formula; functional; remark; unrelaxed work of separation W_sep [J m⁻²]; interfacial separation d_int [Å]; contact work function [eV]; vacuum level with the sheet relative to that without it [eV]
1L InSe supported on Zn(0001); r2SCAN+rVV10; -; 0.359; 3.211; 4.308; -0.029
1L SnSe supported on Pt(100); r2SCAN+rVV10; the sheet didn't stay whole; 2.722; 2.105; 5.807; -1.361
1L MoTe2 supported on Ga(010); r2SCAN+rVV10; -; 0.623; 2.724; 4.848; -0.686
1L PtS2 supported on Pt(100); r2SCAN+rVV10; -; 1.903; 2.08; 5.818; -0.436